First-principles data

Q: What does r2SCAN give for Ni<sub>4</sub>Zn<sub>5</sub> in I4/mmm?
A: The elastic constant (C11) is 275 GPa, the elastic constant (C12) is 69.2 GPa, the elastic constant (C13) is 131 GPa, the elastic constant (C33) is 206 GPa, the elastic constant (C44) is 84.3 GPa and the elastic constant (C66) is 25.2 GPa.

Q: What does r2SCAN give for La<sub>3</sub>Mg<sub>2</sub>Ge<sub>4</sub> in C2/m?
A: The elastic constant (C11) is 93.1 GPa, the elastic constant (C12) is 54.0 GPa, the elastic constant (C13) is 27.6 GPa, the elastic constant (C22) is 121 GPa, the elastic constant (C23) is 31.1 GPa and the elastic constant (C33) is 136 GPa.

Task: estimate the r2SCAN result for BaSr<sub>4</sub>Ca in P4/mmm.
Answer: elastic constant (C11) 14.7 GPa, elastic constant (C12) 12.7 GPa, elastic constant (C13) 9.0 GPa, elastic constant (C33) 16.5 GPa, elastic constant (C44) 12.4 GPa and elastic constant (C66) 14.8 GPa

Task: estimate the r2SCAN+rVV10 result for BaSrMnTe<sub>3</sub> in Cmcm (remark: elastically unstable).
Answer: elastic constant (C44) -7.2 GPa, elastic constant (C55) 20.0 GPa and elastic constant (C66) 27.0 GPa

Task: estimate the r2SCAN result for CaMg2Zn2Ga2 in R-3m.
Answer: elastic constant (C11) 142 GPa, elastic constant (C12) 31.3 GPa, elastic constant (C13) 18.8 GPa, elastic constant (C33) 84.9 GPa, elastic constant (C44) 36.3 GPa and elastic constant (C14) 3.1 GPa

Q: What does r2SCAN give for Er<sub>3</sub>Ag<sub>3</sub>Ga<sub>8</sub> in Immm?
A: The elastic constant (C44) is 62.0 GPa, the elastic constant (C55) is 47.4 GPa and the elastic constant (C66) is 69.5 GPa.

Q: What does r2SCAN give for Sc<sub>6</sub>CoRh<sub>2</sub> in Fmmm?
A: The elastic constant (C11) is 136 GPa, the elastic constant (C12) is 51.4 GPa, the elastic constant (C13) is 79.4 GPa, the elastic constant (C22) is 73.2 GPa, the elastic constant (C23) is 51.7 GPa and the elastic constant (C33) is 134 GPa.

Q: What does r2SCAN give for La<sub>2</sub>Ga<sub>2</sub>Al in C2/m?
A: The elastic constant (C11) is 80.6 GPa, the elastic constant (C12) is 53.8 GPa, the elastic constant (C13) is 23.1 GPa, the elastic constant (C22) is 101 GPa, the elastic constant (C23) is 35.2 GPa and the elastic constant (C33) is 122 GPa.